Calculated properties

K2HgGeSe4 (space group No. 121), substitutional I impurity at the Se site (I_{Se}), 1/16 substitution by r2SCAN meta-GGA → lattice parameter a 8.099 Å, unit-cell edge length c 6.977 Å, avg. dopant–NN distance (2 neighbors) 3.114 Å, relative change in mean atomic volume 2.049 %
Y8CN3 (space group No. 166), substitutional Ta impurity at the Y site (Ta_{Y}) (next to 3 N), 1/32 substitution by HSE12s → density of electronic states g(E) within roughly 0.4 eV on either side of the Fermi level 0.554 states/eV per atom
SrCrNiP2 (space group No. 119), neutral Sr monovacancy (V_{Sr}), vs. pure elements, 25 atoms/cell by r2SCAN meta-GGA (remark: doubtful) → E_f 1.25 eV
Cs3IrO4 (space group No. 139), substitutional Ru impurity at the Ir site (Ru_{Ir}), 1/4 substitution by HSE06 hybrid DFT (remark: doubtful: it includes the strain energy of another functional's geometry) → substitution energy E_sub -0.18 eV